| Formula | Space group | Case | Theory | Remark | Result |
|---|---|---|---|---|---|
| In$_2$ZrTe$_3$ (010) | C2/m | 12.8 Å film | DFT-PBEsol | - | surface energy γ 0.55 J/m^2 |
| YNiGa$_2$ | Cmcm | - | DFT-PBEsol | - | ΔH$_f$ -0.70 eV per atom |
| Au$_3$Mg$_2$Cu$_2$ | I4mm | - | DFT-HSE06 | doubtful: it includes the strain energy of another functional's geometry | E$_{mix}$ (ref. Au$_3$Mg$_4$ and Au$_3$Cu$_4$, both I4/mmm) -44.62 meV per atom |
| Mg$_2$Cd$_4$S$_3$Se$_3$ | P2/m | substitutional chlorine impurity at the selenium site (next to 2 Cd and 4 Mg), 1 in 6 | PBEsol+D3(BJ) | - | calculated energy separation between the highest filled and lowest empty states 0.000 eV |
| Mg11YCu | C2/m | neutral Cu-on-Mg antisite (next to 1 Cu, 12 Mg and 1 Y), 52-atom cell, from the pure elements | DFT-r2SCAN | - | formation energy 0.56 eV |
| RuRh$_2$Co (110) | P4/mmm | 3.7 Å film | HISS | doubtful: the run may have ended in a false, metastable or unconverged electronic or spin state | magnetization M 1.39 μB/atom |
| ScZr2Zn3 | P4/mmm | neutral Zn vacancy (next to 4 Sc and 4 Zr), 24-atom cell | DFT-r2SCAN | - | average outward breathing displacement of the defect's nearest neighbours -0.057 Å; greatest distance moved by any host atom 0.084 Å |
| CoIn$_8$ (10-10) | P-62m | 6.7 Å film | DFT-r2SCAN | - | work function Φ 4.37 eV |
| γ-Ni$_2$SiO$_4$ | - | substitutional rhenium impurity at the silicon site, 1 in 8 | DD-r²SCANH | doubtful | total spin magnetic moment of the cell 29 μ_B; maximum local spin moment 2.019 μ_B |
| GeSSe | P2$_1$/c | sheet, 1 layer | SCAN+rVV10 | - | conduction band minimum below the vacuum level 3.71 eV |
| MnNi$_3$ (100) | I4/mmm | 8.8 Å film | DFT-PBEsol | - | work function Φ 4.75 eV |
| Fe$_4$ZnGa (010) | C2/m | 4.0 Å film | DFT-PBEsol | - | magnetization M 1.60 μB/atom |
| ordered Mg$_{0.2}$Cd$_{0.8}$Se (010) | Cm | 8.6 Å film | DFT-PBEsol | - | surface energy γ 0.36 J/m^2 |
| beta-PbO$_2$ (110) | - | 10.6 Å film | DFT-r2SCAN | - | surface energy γ 0.85 J/m^2 |
| PtCu$_6$ (10-11) | R-3m | 6.9 Å film | optB88-vdW | - | DOS near E$_F$ (about ±0.2 eV) 0.322 states/eV per atom |
| LiAgSO$_4$ (100) | I-4 | 7.6 Å film | DFT-r2SCAN | - | conduction band minimum below the vacuum level 3.52 eV |
| Na$_4$BaAs$_2$ (10-11) | R-3m | 12.8 Å film | DFT-PBEsol | - | conduction band minimum below the vacuum level 1.41 eV |
| ZrSiO$_4$ | I4$_1$/amd | substitutional arsenic impurity at the oxygen site, 1 in 32 | DFT-PBEsol | - | energy of substitution 9.07 eV |
| Rb$_3$NbSeSTe$_2$ | Cm | - | HISS | - | directional harmonic mean hole mass ⟨1/m$_h$*⟩⁻¹ 0.960 m_e; modulus of rigidity (Hill average) 5.25 GPa; isotropic Young's modulus in the Voigt–Reuss–Hill (VRH) scheme 13.85 GPa; highest Γ-point phonon frequency of the simulation cell 465.8 cm-1; E$_{mix}$ (ref. Rb$_3$NbSe$_2$Te$_2$ and Rb$_3$NbS$_2$Te$_2$, both Fmm2) -1.005 meV per atom; polycrystalline Poisson's ratio ν (Hill average) 0.319 |
| ZrF$_4$ | - | sheet | DFT-PBEsol | - | a-axis length 4.953 Å; separation of the outermost nuclei along the surface normal 2.193 Å |
| ordered In$_{0.625}$Ga$_{0.375}$P$_{0.125}$As$_{0.875}$ | Pmm2 | substitutional zinc impurity at the gallium site (next to 3 As and 1 P), 1 in 6 | DFT (LDA) | - | calculated energy separation between the highest filled and lowest empty states 0.000 eV |
| Nb$_2$RhAu$_2$ | Immm | - | DFT-PBEsol | - | ΔH$_f$ -0.27 eV per atom |
| LaPo | Fm-3m | - | r²SCAN+rVV10+SOC | - | DOS near E$_F$ (about ±0.4 eV) 0.703 states/eV per atom |
| PdAu4Ag3 | I4/mmm | (100) surface, 10.1 Å film | PET-OMat-S (machine-learned potential) | - | surface energy γ 0.93 J/m^2 |